Formula & Symmetry & Case & Functional & Remark & Result \\
\hline
orthorhombic SrIrFe & Imma & - & DFT-PBEsol & - & magnetic moment 0.86 Bohr magnetons per atom \\
cubic Re$_{3}$Ir & Pm$\bar{3}$m & biaxially strained by -1% in the (001) plane & DFT-r2SCAN & - & density ρ 21.64 g/cm^3; mean nearest-neighbour (NN) spacing 2.712 Å; shortest Re–neighbor distance in the first coordination shell 2.712 Å; maximum distance from Re to its first-shell neighbors 2.741 Å; ε$_{⊥}$ (normal to the (001) plane) 1.076 % \\
orthorhombic Sc$_{4}$BiSe$_{3}$ & Cmmm & - & HSEsol & - & calculated VBM–CBM gap 0.00 eV \\
orthorhombic Ca$_{3}$Cu$_{2}$O$_{5}$ & Immm & biaxially strained by -0.5% in the (010) plane & PET-MAD-S 1.6 (machine-learned potential) & - & ΔE vs. the undeformed cell 0.415 meV per atom; average in-plane normal stress (+ tensile, − compressive) -1.143 GPa \\
tetragonal scheelite lutetium niobate & - & - & DFT-PBEsol & doubtful & conduction-band effective mass 2.11 mₑ \\
MgHf2C & R3m & - & DFT-HSE06 & - & ΔE$_{f}$ -0.54 eV per atom \\
orthorhombic CoOBr & Pmmn & - & r2SCAN+rVV10 & - & density ρ 5.568 g/cm^3; mean nearest-neighbour (NN) spacing 2.040 Å; lattice constant a 3.131 Å; b-axis lattice constant 3.710 Å; c 7.950 Å; average nearest-neighbor distance at the 4-coordinate Co site 1.937 Å \\
tetragonal LaMnTiSi$_{2}$ & I$\bar{4}$m2 & using the LaMnTiGe$_{2}$ cell parameters & DFT-PBEsol & - & average DOS within approximately ±0.2 eV of the Fermi level 0.622 states/eV per atom; spin polarization ratio near the Fermi energy -45.63 %; largest single-site spin moment (m$_{max}$) 2.272 μ_B; magnetocrystalline anisotropy energy E$_{MCA}$ (positive favors an easy axis) 0.025 meV per atom; MAE per unit volume (positive for easy-axis anisotropy) 0.211 MJ/m³; orbital magnetic moment of the most magnetic element 0.023 μ_B \\
rhombohedral ordered In$_{0.4}$Al$_{0.6}$As$_{0.2}$P$_{0.8}$ & R3m & biaxially strained by +0.8% in the (0001) plane & DFT-PBEsol & - & reciprocal of the direction-averaged inverse hole effective mass 0.251 mₑ; ΔE vs. the undeformed cell 1.410 meV per atom; average in-plane normal stress (+ tensile, − compressive) 1.226 GPa \\
monoclinic Zn$_{4}$SnTe$_{4}$Se & Cm & - & DFT-PBEsol & - & average volume per atom 28.9 Å^3/atom \\
monoclinic Ta$_{2}$RhNi$_{8}$ & C2/m & - & DFT-r2SCAN & - & average nearest-neighbor distance at the 12-coordinate Ta site 2.586 Å \\
C6H18AlCl3N2 & Pnma & +1% uniaxial strain along [100] & optB88-vdW & doubtful: the result may have an error that comes from the set-up or the analysis & conduction-band effective mass 1.35 mₑ \\
monoclinic yttrium pentaphosphide (YP$_{5}$) & P2$_{1}$/m & +2% uniaxial strain parallel to [100] & DFT-PBEsol & - & average volume per atom 19.8 Å^3/atom \\
tetragonal Cu$_{4}$Zn$_{5}$ & I4/mmm & biaxially strained by +1% in the (001) plane & PET-MAD-S 1.6 (machine-learned potential) & doubtful: it relaxed to a cell whose proportions differ from the given one's by over 8% & average volume per atom 12.7 Å^3/atom \\
rhombohedral HgAlBSnO$_{6}$ & R3 & - & r2SCANh & - & calculated direct gap E$_{g}$,dir 2.819 eV \\
triclinic ordered Mg$_{5}$N$_{2}$Se$_{0.5}$S$_{1.5}$ & P1 & - & DFT-PBEsol & - & conduction-band effective mass 0.21 mₑ \\